Co at the Σ19 (331)[1-10] symmetric tilt grain boundary in fcc Cu, one solute atom per 1.11 nm²
functional: RPBE
remark: the same calculation in r2SCAN missed its lab check
ΔE$_{seg}$ for the most stable segregation site, bulk Cu substitutional reference (negative = attractive): 0.02 eV